We ran HSE06@PBE on neutral antisite Sn on the Si sublattice (SnSi) in ordered MgSn₀.₅Si₀.₅N₂ in I4̄ (32-atom cell) and found that its calculated widest band gap in the vicinity of the Fermi level is 3.265 eV and its calculated E_gap (HOMO-LUMO) is 3.265 eV.

We ran HSE06 hybrid DFT on SiCO₄ in C222₁ and found that its calculated widest band gap in the vicinity of the Fermi level is 8.573 eV and its calculated E_gap (HOMO-LUMO) is 8.573 eV.

We ran PBE0@PBE on ZnSiO₃ (zinc metasilicate) in C2/m and found that its calculated widest band gap in the vicinity of the Fermi level is 5.880 eV and its calculated E_gap (HOMO-LUMO) is 5.880 eV.

When an ultrathin sheet of ordered In₀.₅Ga₀.₅Se₀.₅Te₀.₅ is calculated with DFT-LDA, the calculated widest band gap in the vicinity of the Fermi level is 0.392 eV and the calculated E_gap (HOMO-LUMO) is 0.392 eV.